DFT results

crystal  space group  case  functional  result
CaPtZnAl2(100) surface  I4mm  film thickness 10.3 Å  PBEsol  E_vac − EF 4.05 eV
ordered AlP0.4As0.4Sb0.2  R3m  phosphorus-site carbon (C_P) (site 1 of 2), 1 out of 8  r2SCAN  lattice parameter a 3.964 angstrom; unit-cell parameter c 49.47 angstrom; doped-site bond distance d_avg, averaged over the 4 nearest neighbours 2.044 angstrom; relative change in volume per atom -2.910 %